First-principles data

[harmonic transition-state theory on rev-vdW-DF2] reaction Rh(cod)(Cp)* → Rh(cyclo[CH2CH2CHCHCH2CHCHCH])(Cp)* + H* on Rh(111) precovered with 5.1 H per nm², 1.57 nm² cell, cod: 1,5-cyclooctadiene (remark: this method missed its lab check on clean surfaces' barriers; any barrier to entering the layer is left out; may be too fast, as any rise to the separated fragments isn't counted): log10 of the reaction probability per collision from the gas (300 °C, if the layer doesn't block it) = 0.0
[DFT (r2SCAN)] oxygen vacancy near the a-HfO₂/a-InGa₃Zn₂O₈ interface, 2.0 Å into the amorphous HfO2 from interface 2, at a site bonded to 3 Hf, Fermi level at the VBM of amorphous InGa3Zn2O8, against O2 molecules (remark: one site in one model; not converged with the cell's size; a lower structure may be missing; not checked against measurements): formation energy (charge +2) = 0.54 eV
[PBE0-D3(BJ)] gaseous Sr(thd)2, thd: 2,2,6,6-tetramethyl-3,5-heptanedionato: dipole moment = 0.01 D, HOMO energy = -6.31 eV, computed HOMO-LUMO gap = 5.24 eV, zero-point energy = 1477.6 kJ/mol, standard entropy at 298 K = 845 J/(mol K), harmonic wavenumber of the strongest infrared band = 1635 cm-1
[DFT (r2SCAN)] InGaZnO4 (P2/m), Al on Ga's site next to interstitial H, Ga and Zn ordered in rows, charge +1: Bader charge of In (one atom 3.0 Å from the defect's centre) = 1.91 e, Bader charge of Ga (one atom 3.3 Å from the defect's centre) = 1.90 e, Bader charge of O (mean over 2 atoms 3.6 Å from the defect's centre) = -1.30 e, Bader charge of Zn (mean over 2 atoms 3.9 Å from the defect's centre) = 1.33 e, Bader charge of Zn (mean over 2 atoms 4.2 Å from the defect's centre) = 1.33 e, Bader charge of O (one atom 5.1 Å from the defect's centre) = -1.31 e
[DFT (r2SCAN)] a-InGaZnO (In:Ga:Zn = 1:3:6), O atom (bonded to 1 Ga and 3 Zn; 2.89 Å from the defect) at an O vacancy holding two H (charge +2; as one H on metal and a hydroxyl; the missing O was bonded to 1 In, 1 Ga and 1 Zn; nearest metals Ga at 2.1 Å, Zn at 2.5 Å, In at 2.7 Å, Zn at 3.3 Å and Ga at 3.5 Å) (remark: such values missed their lab check; a learned potential made the glass): quadrupole coupling C_Q of ¹⁷O = -1.40 MHz, field-gradient asymmetry η = 0.43
[HSE06 (partly with r²SCAN force constants) + T-matrix and Boltzmann transport] corundum-type gallia, interstitial Fe atom, charge +2, 4 unpaired electrons, no free-carrier scattering, 1e20 defects/cm³, averaged over directions (remark: the same calculation in r2SCAN missed its lab check on dopants that give free carriers; the defect's scattering is probably a little low; leaves out scattering by the defect's spin or reorientation): lattice thermal conductivity at 200 K = 17.0 W/(m K), lattice thermal conductivity at 400 K = 8.82 W/(m K), lattice thermal conductivity at 600 K = 6.15 W/(m K)
[unimolecular rate theory on PBE0-D3(BJ)] gaseous PtO, 10 Pa in 100 Pa of N2 (remark: the same calculation in ωB97M-V missed its lab check on main-group rates; spin-orbit coupling is treated only roughly; a ground state's spin is unsure): log10 of an upper bound on the total one-step unimolecular decomposition rate in s⁻¹ (100 °C) = -41.2, log10 of an upper bound on the total one-step unimolecular decomposition rate in s⁻¹ (200 °C) = -31.1, log10 of an upper bound on the total one-step unimolecular decomposition rate in s⁻¹ (300 °C) = -24.5, log10 of an upper bound on the total one-step unimolecular decomposition rate in s⁻¹ (400 °C) = -19.9
[r²SCAN on r²SCAN+rVV10 geometries] free-standing (001)-oriented anatase TiO₂ film (I41/amd, 6 cation layers thick), 2×2 cell, with 6 HF taken up on each face per 57 Å² cell (remark: not checked against measurements; some molecules are loosely bound and turn easily; sensitive to the arrangement of H): magnitude of the difference between its faces' vacuum levels = 0.00 eV
[LAK] La_Si substitution in the Ru(0001)/amorphous SiO₂/Ru(0001) sandwich containing 1.1 extra O per nm², 8.6 Å from the electrode's outer plane at interface 1, in the amorphous SiO2, at a site bonded to 4 O, 10.5×10¹³ per cm² (remark: one site in one model; a lone defect's would differ; not checked against measurements): formation energy at the electrode's Fermi level (against double hcp La and Si) = 0.05 eV
[transition-state theory on rev-vdW-DF2//r²SCAN+rVV10] a-SiO₂ with a surface OH coverage of 4.1 per nm², (benzene)(1,3-cyclohexadiene)ruthenium adsorbed on a full inhibitor layer of (dimethylamino)trimethylsilane (bound by SiMe3(NMe2) + H* → SiC3H9* + C2H7N; 2.8 per nm²), 1.45 nm² cell, gas at 10 Pa (remark: not checked against measurements; one patch of a glass that a learned potential made; the slab has a lower form; with estimated vibrations): log10 of the equilibrium fractional coverage by the intact molecule, ignoring reactions (250 °C) = -9.5
[HSE06 on r²SCAN geometries] non-crystalline In-Zn oxide of metal composition In:Zn = 1:1, O atom (bonded to 2 In and 1 Zn at 1.92 to 2.18 Å), defect-free, quenched sample 2 (remark: such values missed their lab check; a learned potential made the glass): quadrupole coupling C_Q of ¹⁷O = 4.65 MHz
[RPBE//rev-vdW-DF2] Al(CH₃CH(CH₃)O)I* → Al(CH₃CH(CH₃)O)* + I* on Al-terminated Al₃Ti(110) (remark: the top lies below the separated reactants or products): activation barrier from the adsorbed reactant = 0.52 eV
[ωB97M-V/SMD//B3LYP-D4] the third transition state in the aqueous cleavage of the Zr-N bond of Zr(OH)3-NHZr(OH)3 (a cluster model of the oxidised surface of a nitride of Zr) by H2O2 (keeping its O-O bond), 3 further explicit waters, etchant at 1 mol/L, a path on which the metal first binds the new group; at this point: Zr-O forms and H transfer: Zr-N Wiberg bond order (bond to the leaving group) = 0.38, intrinsic atomic orbital charge on the central Zr = 1.67 e, intrinsic atomic orbital charge on the leaving N = -0.97 e, Zr-O Wiberg bond order (forming bond) = 0.43
[r²SCAN with a full core hole] a-InGaZnO (In:Ga:Zn = 4:2:3), O atom (neighbours Ga at 1.81 Å (which has 4 O), Zn at 2.05 Å (4 O), In at 2.14 Å (6 O)), defect-free, quenched sample 4, 1 eV broadening, energy scale calibrated to ZnO's measured peak (remark: such values missed their lab check; a learned potential made the glass): onset of the O K-edge absorption (where the cross-section reaches 0.25 Mb) = 531.90 eV, centroid of the O K-edge absorption (over 528 to 548 eV) = 538.37 eV, peak energy of the O K-edge absorption (1st of 4 peaks) = 534.1 eV, peak energy of the O K-edge absorption (2nd of 4 peaks) = 536.7 eV, peak energy of the O K-edge absorption (3rd of 4 peaks) = 540.9 eV, peak energy of the O K-edge absorption (4th of 4 peaks) = 543.3 eV
[PBEsol on r²SCAN geometries] Ta₄N₃ (I4/mmm), Ni dopant on a N site, an ordered alloy, the lowest of the inequivalent sites (remark: not checked against measurements): solution energy (against bulk Ni and N2) = 4.95 eV
[PBEsol (partly with r²SCAN force constants) + T-matrix and Boltzmann transport] cassiterite (stannic oxide), Mo dopant on a Sn site, charge +2, no free-carrier scattering, 1e20 defects/cm³ (remark: the same calculation in r2SCAN missed its lab check on dopants that give free carriers; the defect's scattering is probably a little low; the change in the bonds probably reaches beyond the atoms calculated): lattice thermal conductivity at 300 K (perpendicular to c) = 24.0 W/(m K), lattice thermal conductivity at 300 K (along c) = 34.3 W/(m K)